DFT results

thermal atomic layer deposition of Rh on Rh(211) using [RhCl(PF₃)₂]2 and Si₂H₆, doses: 10 Pa for 2 s then 100 Pa for 10 s, with 5 s purges by a mean-field microkinetic model on r²SCAN+rVV10//rev-vdW-DF2 (worse than guessing on published processes) (remark: this model missed its lab check; every site acts as a step edge in the model; some by-products' volatility is assumed; saturation is unsure, as dense layers rebuild the surface; the slab's lower magnetic state isn't used; self-limited growth, with solid RhSi favoured) → net Rh GPC at 100 °C 0.18 atoms/nm²